DFT results

- tetragonal BeCu2SiSe4 (space group #121), (001) surface plane, top layer a half-occupied layer of Cu, then 2 Se: r2SCAN change in distance of the outermost Cu atoms from the slab midplane on relaxation -1.01 Å
- rhombohedral KPO2NH (space group #148), (11-20) surface plane, top layer K, then O: r2SCAN change in distance of the outermost K atoms from the slab midplane on relaxation -0.29 Å
- 3R beta-CuSCN (space group R3m), (11-20) surface, ending in CuSCN over CuSCN: r2SCAN change in distance of the outermost Cu atoms from the slab midplane on relaxation -0.71 Å, change in distance of the outermost N atoms from the slab midplane on relaxation -0.33 Å, change in distance of the outermost C atoms from the slab midplane on relaxation -0.15 Å, change in distance of the outermost S atoms from the slab midplane on relaxation 0.18 Å
- SrMg2Sb2 (space group P-3m1), (10-12) surface, ending in Sb over Mg: r2SCAN+rVV10 change in distance of the outermost Sb atoms from the slab midplane on relaxation 0.02 Å
- hexagonal IrRu3Y2 (space group #194), (10-11) surface plane, top layer a half-occupied layer of Ir, then YRu: r2SCAN change in distance of the outermost Ir atoms from the slab midplane on relaxation -0.38 Å
- triclinic BaFe2P4O14 (space group #2), (001) surface plane, top layer O, then PO: r2SCAN+U change in distance of the outermost O atoms from the slab midplane on relaxation 0.09 Å
- BaAg2As2 (space group I4/mmm), (101) surface, ending in As over Ag: r2SCAN change in distance of the outermost As atoms from the slab midplane on relaxation -0.12 Å
- triclinic MgGe2O5 (space group #2), (001) surface plane, top layer a half-occupied layer of GeO2, then O: r2SCAN change in distance of the outermost Ge atoms from the slab midplane on relaxation -0.56 Å
- hexagonal Na3La9O27B8 (space group #189), (10-12) surface plane, top layer O (out of O2B), then a half-occupied layer of O, LaO, OB (out of O2B) and NaLaO4B2: r2SCAN change in distance of the outermost O atoms from the slab midplane on relaxation -0.50 Å
- tetragonal ordered Hf0.8Zr0.2N (space group #87), (100) surface plane, top layer a half-occupied layer of ZrN, then HfN: r2SCAN change in distance of the outermost Zr atoms from the slab midplane on relaxation -0.15 Å, change in distance of the outermost N atoms from the slab midplane on relaxation -0.04 Å
- triclinic C2H5KN3O3PS2 (space group #2), (010) surface plane, top layer H, then HO: r2SCAN+rVV10 change in distance of the outermost H atoms from the slab midplane on relaxation -0.23 Å
- Cs2Au2SnS4 (space group Fddd), (001) surface, ending in CsAu over 2 S: r2SCAN+rVV10 change in distance of the outermost Au atoms from the slab midplane on relaxation -0.04 Å, change in distance of the outermost Cs atoms from the slab midplane on relaxation 0.00 Å
- tetragonal K2SnBr6 (potassium hexabromostannate) (space group #128), (100) surface plane, top layer a half-occupied layer of Br, then a half-occupied layer of Br and K2SnBr2: r2SCAN+rVV10 change in distance of the outermost Br atoms from the slab midplane on relaxation -0.11 Å
- fcc rhodium metal, (100) surface plane, top layer Rh, then Rh: r2SCAN change in distance of the outermost Rh atoms from the slab midplane on relaxation -0.07 Å
- Fe2Co13 (space group P-1), (120) surface, ending in Fe2Co13 over Fe2Co13: r2SCAN change in distance of the outermost Co atoms from the slab midplane on relaxation -0.06 Å, change in distance of the outermost Fe atoms from the slab midplane on relaxation 0.06 Å
- UCu2Si2 (space group I4/mmm), (103) surface, ending in Cu over Si: r2SCAN change in distance of the outermost Cu atoms from the slab midplane on relaxation -0.32 Å
- rhombohedral W3Y2Ba6O18 (space group #166), (01-12) surface plane, top layer Y, then BaO: r2SCAN change in distance of the outermost Y atoms from the slab midplane on relaxation -0.13 Å
- triclinic TeO2 (tellurium dioxide) (space group #2), (-111) surface plane, top layer O, then O and TeO2: r2SCAN+rVV10 change in distance of the outermost O atoms from the slab midplane on relaxation -0.18 Å
- orthorhombic Ba2SiS4 (barium thiosilicate) (space group #62), (101) surface plane, top layer 2 S, then Ba and S: r2SCAN+rVV10 change in distance of the outermost S atoms from the slab midplane on relaxation -0.03 Å
- trigonal PdNiBa6 (space group #163), (10-10) surface plane, top layer a half-occupied layer of Ba4Ni2, then Ba4Pd: r2SCAN change in distance of the outermost Ba atoms from the slab midplane on relaxation -0.38 Å, change in distance of the outermost Ni atoms from the slab midplane on relaxation -2.22 Å
- HfSi (space group Cmcm), (010) surface, ending in Si over Hf: r2SCAN change in distance of the outermost Si atoms from the slab midplane on relaxation -0.01 Å
- B2 TiRh (space group Pm-3m), (111) surface, ending in half a plane of Rh over Ti: r2SCAN change in distance of the outermost Rh atoms from the slab midplane on relaxation -0.40 Å
- Ba6Si2O (space group P21/c), (010) surface, ending in Ba over Ba and Si: r2SCAN change in distance of the outermost Ba atoms from the slab midplane on relaxation -0.18 Å
- tetragonal NiMg4 (space group #87), (100) surface plane, top layer Mg, then Mg: r2SCAN change in distance of the outermost Mg atoms from the slab midplane on relaxation -0.03 Å